## ordered Hf0.5Zr0.5O2 [Pc, No. 7], pair made of a magnesium dopant on a hafnium site and a carbon dopant on an oxygen site, polar orthorhombic phase, Hf and Zr in alternate (001) planes, charge -1, at a 3-fold site of O, C1 symmetry, local vibrational mode: the only one, mainly a stretch of O-C
HSE06 at r2SCAN's lattice results
remark: its lab check passed, but had no case like this
vibrational frequency in the harmonic approximation: 1056 cm-1

## β-Si3N4(0001) with 6.0 NH2 and 6.0 NH per nm², band of the C-H stretch of CH bonded to two C and Ru (4 modes per cell) at the reacting site after the step N-H* + Ru(EtCp)(dmpd) → N-Ru(EtCp)* + Hdmpd (dmpd = 2,4-dimethylpentadienyl), 1.5 nm² cell
rev-vdW-DF2 results
remark: such values missed their lab check in r2SCAN+rVV10; the product may have lower forms
intensity-weighted centroid of the harmonic frequencies: 3111 cm-1

## hydroxylated monoclinic HfO2(001) slab carrying 7.6 bridging OH groups per square nanometer, band of the Hf-O stretch of OH bonded to two Hf (mixed with the antisymmetric Hf-O stretch of O bonded to three Hf; bend of OH bonded to two Hf; one mode per cell) at the reacting site before the step O-H* + (O)2HfCl2* → (O)3HfCl* + HCl (earlier: HfCl4 binds at O-H and loses Cl as HCl, then the grafted group loses Cl as HCl to another O-H; one surface proton had also moved), lateral cell size 1.1 nm²
rev-vdW-DF2 results
remark: such values missed their lab check in r2SCAN+rVV10; less sure, as it couples to atoms that were held
vibrational frequency in the harmonic approximation: 415 cm-1

## α-cristobalite SiO2(101) with 4.9 single silanols per nm², band of the Si-O stretch of OH bonded to Si (2 modes per cell) at the reacting site after the step Hf-O-H* + GaMe3 → Hf-O-GaMe2* + CH4 (earlier: HfCl4 binds at O-H and loses Cl as HCl, then H2O replaces the grafted group's Cl with OH, releasing HCl (three times)), 1.6 nm² cell
r2SCAN+rVV10 results
remark: such values missed their lab check in r2SCAN+rVV10; the product may have lower forms
intensity-weighted centroid of the harmonic frequencies: 949 cm-1
harmonic wavenumber with deuterium substituted for hydrogen: 954 cm-1

## β-Ga2O3 [C2/m], Be on Ga's site next to Ca on Ga's site, charge 0, at a 6-fold site of Ga and a 4-fold site of Ga, C1 symmetry, local vibrational mode: the highest of 2
DFT (r2SCAN) results
remark: its lab check passed, but had no case like this
vibrational frequency in the harmonic approximation: 923 cm-1
harmonic frequency ω with an O atom 1.56 Å away from the defect's Be labeled as ¹⁸O instead of ¹⁶O: 914 cm-1

## otherwise H-covered Si(110), band of the bend of SiH bonded to three Si (the higher in wavenumber of 2 such; 2 modes per cell) at the reacting site after the step Ge2H6(g) → GeH3* + GeH3* (at two bonded surface atoms (bare Ge and bare Ge)), 1.3 nm² cell
r2SCAN+rVV10 results
remark: the product may have lower forms
intensity-weighted centroid of the harmonic frequencies: 653 cm-1
harmonic wavenumber with deuterium substituted for hydrogen: 480 cm-1

## hydroxylated anatase TiO2(001), with 4.7 terminal OH per nm², band of the O-H stretch of hydrogen-bonded OH bonded to Ti (the higher in wavenumber of 2 such; one mode per cell), 1.3 nm² cell
rev-vdW-DF2 results
remark: such values missed their lab check in r2SCAN+rVV10; the real surface's full reconstruction is left out
vibrational frequency in the harmonic approximation: 2925 cm-1

## GaN(10-10), with one NH2 on each top Ga and one H on each top N, band of the symmetric N-H stretch of weakly hydrogen-bonded NH2 bonded to Ga (4 modes per cell) at the reacting site before the step N-H* + HfCl4 → N-HfCl3* + HCl, 1.0 nm² cell
rev-vdW-DF2 results
intensity-weighted centroid of the harmonic frequencies: 3282 cm-1

## hydroxylated α-Al2O3(1-102) slab bearing 4.1 terminal and 4.1 bridged OH per square nanometer of surface, band of the bend of OH bonded to Al (one mode per cell) at the reacting site before the step O-H* + SiMe3(NMe2) → O-SiMe3* + HNMe2, lateral cell size 1.2 nm²
r2SCAN+rVV10 results
remark: such values missed their lab check in r2SCAN+rVV10
vibrational frequency in the harmonic approximation: 755 cm-1
harmonic wavenumber with deuterium substituted for hydrogen: 588 cm-1

## cubic GaAs, pair made of a tellurium dopant on an arsenic site and a silicon dopant on an arsenic site, charge 0, Cs symmetry, local vibrational mode: the 2nd highest of 3
HSE06 at r2SCAN's lattice results
harmonic frequency calculated in the 64-atom host supercell with one k-point: 407 cm-1

## 4H-SiC [P63mc], Mg on Si's site next to Sc on Si's site, 4H polytype, charge -1, Cs symmetry, local vibrational mode: the highest of 3, mostly of atoms other than the defect's Mg, in a phonon gap
PBEsol at r2SCAN's lattice results
remark: its lab check passed, but had no case like this; the ground state's spin is unsure
vibrational frequency in the harmonic approximation: 690 cm-1

## pristine Cu(111) slab, band of the Ru-O stretch of O bonded to Ru (one mode per cell) at the reacting site after the step RuO4 → RuO3* + O*, lateral cell size 0.9 nm²
r2SCAN+rVV10 results
remark: such values missed their lab check in r2SCAN+rVV10; the product may have lower forms
vibrational frequency in the harmonic approximation: 933 cm-1

## pristine Mo(110) slab, loss peak (mostly the symmetric C-H stretch of CH3 bonded to O) in the infrared difference spectrum (after less before, reacting groups only, field normal to the surface, 20 cm-1 line width) of the step OMe* + H* → MeOH (earlier: MeOH dissociates at a bond to H), lateral cell size 1.1 nm²
r2SCAN+rVV10 results
remark: such values missed their lab check in r2SCAN+rVV10; the product may have lower forms
vibrational frequency in the harmonic approximation: 2999 cm-1

## pristine Ir(111) slab, band of the C-C stretch of CH bonded to two C and Ru (mixed with the bend of CH bonded to two C and Ru; the lower in wavenumber of 2 such; 5 modes per cell) at the reacting site after the step Ru(EtCp)2 → C14H17Ru* + H* (Ru(EtCp)2 dissociates at a C-H bond of an ethyl's CH3), lateral cell size 1.0 nm²
rev-vdW-DF2 results
remark: such values missed their lab check in r2SCAN+rVV10; the product may have lower forms
intensity-weighted centroid of the harmonic frequencies: 1354 cm-1

## Ru(0001), with a quarter layer of O in hcp hollows (2×2), band of the C-C stretch of CH bonded to two C and Pt (mixed with the bend of CH bonded to two C and Pt; the 3rd highest in wavenumber of 4 such; one mode per cell) at the reacting site after the step Pt(MeCp)Me3 → C9H15Pt* + H* (Pt(MeCp)Me3 dissociates at a C-H bond of the ring's methyl), 1.0 nm² cell
DFT (PBEsol) results
remark: such values missed their lab check in r2SCAN+rVV10; the product may have lower forms
vibrational frequency in the harmonic approximation: 1283 cm-1

## AlN(10-10) slab with a single H adsorbed on every top-layer N and a single OH on every top-layer Al, band of the N-H stretch of hydrogen-bonded NH bonded to three Al (one mode per cell) at the reacting site after the step O-H* + HfCl4 → O-HfCl3* + HCl, lateral cell size 0.9 nm²
HSE06-D3(BJ) results
remark: the product may have lower forms
vibrational frequency in the harmonic approximation: 3343 cm-1

## 2H-WSe2 [P63/mmc, No. 194], pair made of an oxygen dopant on a selenium site and a chlorine dopant on a selenium site, 2H polytype, at the measured lattice, charge 0, Cs symmetry, local vibrational mode: the highest of 4, mainly a stretch of W-O
RPBE results
harmonic frequency calculated in the 72-atom host supercell with one k-point: 489 cm-1

## CaF2 [Fm-3m], O on F's site next to interstitial F, charge -1, C3v symmetry, local vibrational mode: the 3rd highest of 3, mostly of atoms other than the defect's O and F
HSE06 at r2SCAN's lattice results
remark: may lie within the host's longitudinal optical band
vibrational frequency in the harmonic approximation: 449 cm-1

## rhombohedral LaAlO3, nitrogen dopant on an oxygen site, charge +3, C1 symmetry, further mode above the host's phonon bands: the 2nd highest of 3, largest on an O with 2 Al and 3 La as neighbours
DFT (r2SCAN) results
vibrational frequency in the harmonic approximation: 859 cm-1

## cubic BAs [F-43m, No. 216], pair made of a hydrogen interstitial and a carbon dopant on an arsenic site, charge 0, C3v symmetry, local vibrational mode: the 4th highest of 9
DFT (r2SCAN) results
vibrational frequency in the harmonic approximation: 781 cm-1
ω_harm (¹²C → ¹³C at the defect's C): 766 cm-1

## Si0.5Ge0.5(100)-(2×1) with the single dangling bond of every dimer atom passivated by H, band of the Si-H stretch of SiH bonded to Ge and two Si (mixed with the Si-H stretch of SiH bonded to two Ge and Si; Si-H stretch of SiH bonded to three Ge; one mode per cell), lateral cell size 1.2 nm²
rev-vdW-DF2 results
remark: one random arrangement of the alloy
vibrational frequency in the harmonic approximation: 2078 cm-1

## A-type La2O3, pair made of a native oxygen interstitial and a hafnium dopant on a lanthanum site, charge -1, C3 but nearly C3v symmetry, local vibrational mode: the highest of 4, an asymmetric Hf-O-O stretch
DFT (r2SCAN) results
remark: its lab check passed, but had no case like this; the structure may be metastable in r2SCAN
vibrational frequency in the harmonic approximation: 746 cm-1
ω_harm (¹⁶O→¹⁸O at defect O): 719 cm-1

## baddeleyite (ZrO2), pair made of a lanthanum dopant on a zirconium site and a carbon dopant on an oxygen site, charge +3, at a 3-fold site of O, C1 symmetry, local vibrational mode: the highest of 3
DFT (r2SCAN) results
remark: its lab check passed, but had no case like this; the structure may be metastable in r2SCAN
vibrational frequency in the harmonic approximation: 1289 cm-1
ω_harm (¹²C → ¹³C at the defect's C): 1259 cm-1

## cubic Y2O3 [Ia-3], F on O's site next to Si on Y's site, charge +2, C1 symmetry, local vibrational mode: the 3rd highest of 4, mainly a stretch of O-Si
RPBE at r2SCAN's lattice results
remark: its lab check passed, but had no case like this
vibrational frequency in the harmonic approximation: 738 cm-1

## (2×1) Ge(001) with Cl termination everywhere else, band of the symmetric Si-H stretch of SiH3 bonded to Ge (one mode per cell) at the reacting site after the step SiH4(g) → SiH3* + H* (at the two atoms of one dimer (bare Ge and bare Ge)), lateral cell size 2.6 nm²
r2SCAN+rVV10 results
remark: the product may have lower forms
vibrational frequency in the harmonic approximation: 2224 cm-1
ν_anh (Morse estimate): 2147 cm-1
harmonic wavenumber with deuterium substituted for hydrogen: 1581 cm-1

## amorphous InGaZnO4 with 6.9 OH/nm², band of the symmetric Al-C stretch of CH3 bonded to Al (mixed with the rock of CH3 bonded to Al; one mode per cell) at the reacting site before the step O-H* + O-AlMe2* → (O)2AlMe* + CH4 (earlier: AlMe3 monomer binds at O-H and loses Me as CH4), lateral cell size 1.2 nm²
r2SCAN+rVV10 results
remark: such values missed their lab check in r2SCAN+rVV10; one small patch, and a learned potential made the glass; noisy force constants
vibrational frequency in the harmonic approximation: 592 cm-1